Simulation summary

At the PBEsol level, Pt2CuGe (Cmmm) shows an atomic volume of 14.1 A^3/atom.

According to LDA (VWN), LuSi (Cmcm) (on the lattice of ScSi) has a calculated band gap of 0.00 eV. Experimentally, unstrained LuSi (Cmcm) has a band gap of 0 eV (metallic, no gap).

According to LDA, tetragonal MnAgZnIn (P4mm, tetragonal) has an average electron speed at the Fermi level of 4.644 10⁵ m/s and a largest local magnetic moment (spin contribution) of 3.585 Bohr magnetons.

At the r2SCAN+rVV10 level, rhombohedral Sn₂CSi (R3m, rhombohedral) shows an atomic volume of 19.2 A^3/atom.

At the HSE06 level, monoclinic Li₂TiCrS₄ (P2/m, monoclinic) (remark: doubtful) shows a calculated band gap of 1.37 eV.

At the r²SCAN level, trigonal ordered Ga₀.₅Al₀.₅P₀.₇₅Sb₀.₂₅ (P3m1, trigonal) shows a lowest optical-branch frequency at the BZ center (negative for an imaginary mode) of 49.68 1/cm.

At the PBEsol level, hexagonal ordered Ta₂Ga₀.₅In₀.₅C (P6̄m2, hexagonal) (with the lattice vectors of Ta₄GaAlC₂) shows a ρph(300 K) in the ab plane of 13.18 μΩ-cm, a c-axis ρe-ph at 300 K of 56.72 μΩ-cm, an electron-phonon coupling parameter of 0.341 and an electron mean free path at 300 K of 8.202 nm.

According to HSE06, orthorhombic ordered CuSn₀.₅Si₀.₅O₃ (Pmm2, orthorhombic) (+1.5% shear deformation between [100] and [010]) (remark: not the ground state) has a largest local magnetic moment (spin contribution) of 0.773 Bohr magnetons, a strain-induced change in total energy of 0.160 meV/atom and a τ of 0.256 GPa.